DFT results

Calculations on a Ga atom (bonded to 4 O; 3.67 Å from the defect) at an O vacancy holding one H (charge +1; as H on metal; the missing O was bonded to 3 In and 1 Zn; nearest metals In at 1.8 Å, In at 2.5 Å, In at 2.8 Å, In at 2.9 Å and Zn at 3.0 Å) in low-density a-InGaZnO4 model with ρ = 5.53 g·cm⁻³ with r2SCAN (remark: not checked against measurements; a learned potential made the glass; without the cell's charged background, about 0.2 eV higher per unit of positive charge; with the core hole its sign may differ) yield an initial-state ΔBE(Ga 1s) vs. the Ga mean in the defect-free film of 0.13 eV and a defect-induced initial-state shift in the Ga 1s binding energy of the same atom of -0.12 eV.